Computed values

rVV10 run on monoclinic Sn2TiS6 (C2/m) finished: average distance from the S site to its 3 nearest neighbors = 2.569 Å
r2SCAN+D3(BJ) run on AlGaS2 (Cm) finished: average distance from the S site to its 3 nearest neighbors = 2.330 Å